Within r²SCAN, an O atom (of a hydroxyl; neighbours Ga at 1.83 Å (which has 4 O), Zn at 1.92 Å (4 O); H at 0.981 Å; 0.98 Å from the defect) at interstitial H (charge +1; as a hydroxyl; nearest metals Ga at 2.4 Å, Zn at 2.6 Å, Ga at 2.7 Å, Ga at 2.9 Å and Zn at 3.0 Å) in In-Ga-Zn oxide (amorphous, 1:3:2 metal atomic ratio) (remark: such values missed their lab check; a learned potential made the glass) is found to have an electric quadrupole coupling constant C_Q of the O-17 nucleus of 6.84 MHz and an EFG tensor asymmetry of 0.79. A rhenium-for-gallium substitution in gallium phosphide (lowest-energy structure taken separately for each charge) was studied in DD-r2SCAN (remark: not checked against measurements), where its defect relaxation volume in charge state +1 at E$_{F}$ = E$_{VBM}$ equals 0.9 Å^3, its Ω$_{rel}$ for q = +1 with E$_{F}$ at the conduction-band minimum equals -2.0 Å^3, its dΔE_f/dε for (001) in-plane biaxial strain (positive in tension), q = +1, ε$_{F}$ = 0 at the VBM equals -6 meV/% and its slope of defect formation energy vs. tensile strain, uniaxial stress along [110], charge +1, Fermi level at the valence band edge equals -3 meV/%. An osmium-for-aluminum substitution in aluminum nitride (charge -1, spin 1, about C3v symmetry, nucleus: Al with 4 N at 1.88 to 1.90 Å, 5.42 Å from the atom with the most spin, mean of 3 alike) was studied in HSE, where its ²⁷Al quadrupolar coupling constant equals 2.13 MHz, its asymmetry parameter of the electric-field-gradient (EFG) tensor equals 0.29 and its site spin magnetisation (Voronoi-cell integration) equals 0.002 electrons. iodine-doped SnO$_{2}$ (space group P42/mnm) with 3.12% of the oxygen substituted (1.7×10²¹ dopant atoms/cm³) (dopants neutral and periodically arranged, cell fixed at undoped r2SCAN, Wyckoff site symmetry m, no SOC) was studied in r²SCAN (remark: not checked against measurements; the host is distorted throughout the cell; another form is close in energy, and other methods may prefer it), where its theoretical centre of gravity of the impurity band in the band gap above the top of the valence band equals 0.39 eV, its theoretical lower edge of the in-gap impurity band relative to the VBM equals 0.24 eV, its theoretical highest energy of the in-gap dopant band relative to the VB edge equals 0.54 eV, its fractional occupancy f of the in-gap impurity band equals 100 %, its I contribution to the impurity band in the band gap equals 28 % and its proportion of the impurity-induced gap states on the iodine atom's nearest neighbours equals 5 %. The reaction O-H* + AsCl3 → O-AsCl2* + HCl (first ligand exchange) on α-cristobalite SiO$_{2}$(101) surface with 4.9 single silanol groups/nm² (1.63 nm² supercell) was studied in RPBE//r2SCAN+rVV10 (remark: not checked against measurements), where its reactant adsorption energy (negative if bound) equals 0.14 eV, its E(separated products) − E(separated reactants) equals 0.45 eV, its reaction energy from separated reactants to separated products at the most favorable site found equals 0.39 eV, its reaction energy from isolated reactants to adsorbed products (before desorption) equals 0.63 eV and its gaseous product desorption energy equals -0.18 eV. Within PBEsol ΔSCF on r2SCAN+rVV10 geometries, a surface Ta atom (bonded to 2 H and 10 Ta, and to C and Si of the adsorbate; 0.2 Å above the adsorbate-free surface's top heavy atom) beside the adsorbed product of the step SiHMe3 → SiMe3* + H* on bare Ta(110) surface (at a coverage of 0.81/nm²) (remark: its lab check passed, but had no case like this; the product may have lower forms) is found to have a BE(Ta 4f7/2) relative to the Fermi edge with single-line experimental calibration of 22.24 eV and a ΔBE(Ta 4f7/2) vs. the substrate peak of 0.67 eV. A surface Hf atom (bonded to 3 O and 4 F, and to N of the adsorbate; 2.6 Å below the adsorbate-free surface's top heavy atom) beside intact adsorbed SiMe3(NHSiMe3) on amorphous HfO$_{2}$ with 6.7 F atoms/nm² (at a coverage of 0.84/nm²) was studied in HSE06 ΔSCF on r2SCAN+rVV10 geometries (remark: its lab check passed, but had no case like this; one small patch, and a learned potential made the glass; the surface is metastable, as it has a lower form; less sure for a transition metal in a compound), where its ΔBE(Hf 4f7/2) vs. the substrate peak equals 0.77 eV. An O atom (bonded to 3 In; 3.57 Å from the defect) at interstitial H (charge +1; as a hydroxyl; nearest metals In at 2.8 Å, In at 2.9 Å, In at 2.9 Å, In at 3.0 Å and In at 3.0 Å) in In-Ga-Zn oxide (amorphous, 10:1:1 metal atomic ratio) was studied in r²SCAN (remark: such values missed their lab check; a learned potential made the glass; includes a lasting rearrangement of the glass), where its electric quadrupole coupling constant C_Q of the O-17 nucleus equals 4.89 MHz and its EFG tensor asymmetry equals 0.06. the first transition state in the aqueous cleavage of the Ge-Ge bond of GeH-Ge at a corner of a ten-atom cage cut from germanium and capped with H, as on a (111) face (a cluster model of germanium) by HF (3 further explicit waters, etchant at 1 mol/L, dissociative path; at this point: Ge-Ge breaks and H transfer) was studied in B3LYP-D4/C-PCM, where its Ge-Ge bond distance (bond to the leaving group) equals 2.724 Å and its magnitude of the imaginary wavenumber equals 1058 cm^-1. a free-standing α-Ga$_{2}$O$_{3}$(11$\bar{2}$0) slab (corundum, R$\bar{3}$c) with 10 cation layers (Miller indices referred to a 5.0 × 5.0 × 13.4 Å cell, clean surface) was studied in r2SCAN+rVV10 (remark: this method missed its lab check), where its relative change in interlayer spacing from the bulk value for cation layers 1 and 2 (layer 1 at the surface, mean of the two faces) equals 3.3 %, its relative change in interlayer spacing from the bulk value for cation layers 2 and 3 (layer 1 at the surface, mean of the two faces) equals 0.1 %, its relative change in interlayer spacing from the bulk value for cation layers 3 and 4 (layer 1 at the surface, mean of the two faces) equals 0.0 %, its relative change in interlayer spacing from the bulk value for cation layers 4 and 5 (layer 1 at the surface, mean of the two faces) equals -0.1 % and its relative change in interlayer spacing from the bulk value for cation layers 5 and 6 (layer 1 at the surface, mean of the two faces) equals -0.1 %. Within r2SCAN+rVV10//rev-vdW-DF2, Al(CH$_{3}$) on RuAl(110) with mixed Al/Ru termination (surface cell area 1.01 nm²) (remark: not checked against measurements; lies above a mixture of thinner and denser layers in rev-vdW-DF2; the slab's lower magnetic state isn't used) is found to have a mean reaction energy per adsorbate for forming the adlayer from Al(s), CH$_{4}$(g) and H$_{2}$(g), at 2.0 nm⁻² of -1.21 eV, a mean reaction energy per adsorbate for forming the adlayer from Al(s), CH$_{4}$(g) and H$_{2}$(g), at 3.9 nm⁻² of -1.32 eV and a mean reaction energy per adsorbate for forming the adlayer from Al(s), CH$_{4}$(g) and H$_{2}$(g), at 5.9 nm⁻² of -1.34 eV. A C atom (in a molecule with no bond to the surface; bonded to 3 H and C; one of 4 alike) of intact adsorbed SiH3(NiPr2) on amorphous Al2O3 with 7.2 OH per nm² (coverage 0.90 per nm²) was studied in PBEsol ΔSCF on r2SCAN+rVV10 geometries (remark: its lab check passed, but had no case like this; one small patch, and a learned potential made the glass; the surface is metastable, as it has a lower form), where its C 1s binding energy (referenced to the vacuum level of the adsorbate-free surface, calibrated to one measured line) equals 290.05 eV.